PBEsol run on substitutional Al on the Ru site at the 52.2° Σ75 (3 -4 0)/(2 -11 10) asymmetric grain boundary in CsCl-type RuAl, energetically preferred among the arrangements tried, N_antisite/A = 5.99 nm⁻² (remark: not checked against measurements; a lower structure may exist; may depend on the cell's size) finished: total segregation energy divided by the number of antisite atoms (from substitutional sites in bulk RuAl, negative if bound) = -0.72 eV